formula & case & theory & remark & result \\
\hline
Si0.5Ge0.5(100)-(2×1), with one Cl on each dimer atom versus amorphous SiO2 with 4.1 OH per nm² & initial uptake of AsH3 with no inhibitor, p$_{precursor}$ = 10 Pa & transition-state theory on optB88-vdW//r2SCAN+rVV10 (no better than guessing on published processes) & r2SCAN+rVV10 missed its lab check on sticking probabilities; first steps on ideal surfaces, not a film's selectivity; one patch of a glass that a learned potential made; the limits are for a further step that takes 1 s or no time; the slab has a lower form; this approach missed its lab check on selectivity & lower limit of log10 of the uptake rate on Cl-terminated SiGe over that on SiO2 (400 °C) 6.5; lower limit of log10 of the uptake rate on Cl-terminated SiGe over that on SiO2 (500 °C) 5.6; lower limit of log10 of the uptake rate on Cl-terminated SiGe over that on SiO2 (600 °C) 4.9; upper limit of log10 of the uptake rate on Cl-terminated SiGe over that on SiO2 (400 °C) 8.4; upper limit of log10 of the uptake rate on Cl-terminated SiGe over that on SiO2 (500 °C) 7.3; upper limit of log10 of the uptake rate on Cl-terminated SiGe over that on SiO2 (600 °C) 6.4 \\
InGaZnO$_{4}$ (amorphous, quench rate = 270 K/ps) & O atom (bonded to 1 In, 1 Ga and 2 Zn; 3.62 Å from the defect) at interstitial H (charge +1; as a hydroxyl; nearest metals Zn at 2.3 Å, In at 2.6 Å, Ga at 2.6 Å, Zn at 2.7 Å and In at 3.0 Å) & r2SCAN meta-GGA & such values missed their lab check; a learned potential made the glass & quadrupole coupling C_Q of ¹⁷O 2.81 MHz; field-gradient asymmetry η 0.60 \\
clean tungsten (110) surface & HfCl4 adsorbed on a full inhibitor layer of (dimethylamino)trimethylsilane (bound by SiMe3(NMe2) → SiC5H14N* + ½ H2; 2.0 per nm²), less one molecule per cell,, 1.48 nm² periodic slab model & optB88-vdW//r2SCAN+rVV10 & not checked against measurements & molecular adsorption energy (negative if bound) -3.37 eV \\
S at the Rh/TiN coincidence phase boundary with (111) planes facing each other and Ti-terminated TiN & 1 solute per 1.00 nm², 16:13 surface unit cell match, twist angle 13.9°, TiN strain -0.4% and -0.4% & r2SCAN meta-GGA & not checked against measurements; an idealized interface, with no sites tried inside the TiN; the conductor would break within itself first & free-surface segregation energy from a substitutional site in bulk Rh (negative if bound) (solute on the TiN fracture surface) -4.70 eV \\
clean ruthenium (0001) surface & reaction Hf(NMe2)4 → Hf(NMe2)4* (between the inhibitors; Hf(NMe2)4 = tetrakis(dimethylamido)hafnium) at a full inhibitor layer of 1,2,4-triazole (bound by triazole → C2H3N3*; 3.8 per nm²), less one molecule per cell,, 1.57 nm² periodic slab model & r2SCAN+rVV10 & not checked against measurements; the inhibitors move aside, over an unknown barrier; the top may be a constrained point on the way into the layer & transition-state energy (relative to the separated reactants) -0.95 eV; activation barrier (from the adsorbed state) 0.11 eV \\
RuO$_{4}$/α-cristobalite SiO$_{2}$(101) with 4.9 Si–CH$_{3}$ nm⁻² & undissociated, 0.61 molecules/nm² & r2SCAN+rVV10 & at best metastable, as a reacted form is lower in r2SCAN+rVV10 & deformation energy of the surface 0.03 eV; deformation energy of the adsorbate 0.00 eV; interaction energy of the deformed adsorbate and surface -0.37 eV; nonlocal dispersion term of the adsorption energy -0.24 eV; zero-point energy change on adsorption 0.02 eV; highest harmonic wavenumber of the adsorbate 984 cm-1 \\
gaseous ZrCp(NMe2) & name: (cyclopentadienyl)(dimethylamido)zirconium & ωB97M-V//ωB97X-D3(BJ) & - & Zr 4d share of the orbital emptied by vertical ionization 52 %; Zr 5s share of the orbital emptied by vertical ionization 41 %; root-mean-square radius of the orbital emptied by vertical ionization 1.9 Å \\
the gas-phase reaction Ru(Me-amd)3 + H2O → Ru(OH)(Me-amd)2 + HMe-amd & Me-amd: N,N'-dimethylacetamidinato & PBE0-D3(BJ) & not checked against measurements; the saddle lies below the separated products; the barrier from the reactants' complex may be much higher & activation enthalpy at 298 K (one step, from separated reactants) 23.2 kJ/mol; activation entropy at 298 K and 1 bar (one step, from separated reactants) -162 J/(mol K) \\
gas-phase transition state [MoCl$_{5}$···SiF(OH)(OSiH$_{3}$)$_{2}$]‡ leading to Mo(OSiF(OSiH$_{3}$)$_{2}$)Cl$_{4}$ + HCl & doublet path; second reactant: a molecular model of a silanol beside a fluoride; surface modeled: silica & ωB97X-D3(BJ) & - & H-Cl distance (forming bond) 1.48 Å; H-Cl Mayer bond order (forming bond) 0.60 \\
the reaction Cu(dmap)* + H* → Cu* + Hdmap* on Al-terminated θ-CuAl2(001) & Hdmap: 1-dimethylamino-2-propanol, dmap: 1-dimethylamino-2-propoxide & harmonic transition-state theory on r2SCAN+rVV10//rev-vdW-DF2 & the same calculation in rev-vdW-DF2 missed its lab check on barriers; the surface itself rearranges; the saddle is only one stage's, and another may be higher; DFT didn't follow the whole path & log10 of the backward rate constant in s⁻¹ (300 °C, per site at unit coverages) 9.2 \\
β-Si$_{3}$N$_{4}$ & Al atom occupying a Si lattice site, charge state -1, free-carrier scattering neglected, directionally averaged & r2SCAN + T-matrix and Boltzmann transport & this method missed its lab check on dopants that give free carriers; the defect's scattering is probably a little low; this method makes the pure crystal's conductivity far too high; a defect's relative effect may be much too large & threshold defect concentration (lowering the lattice thermal conductivity at 300 K by 10%) 3.9e+19 cm⁻³; threshold defect concentration (lowering the lattice thermal conductivity at 300 K by 50%) 6.8e+20 cm⁻³ \\
otherwise Cl-covered Si(001)-2×1 & reaction H2Se(g) → SeH* + H* (dissociative adsorption) at the two atoms of one dimer (bare Si and bare Si), 2.36 nm² cell & RPBE//r2SCAN+rVV10 & not checked against measurements & adsorption energy before reaction (negative if bound) -0.62 eV; reaction energy (from the separated reactants to the product) -2.15 eV \\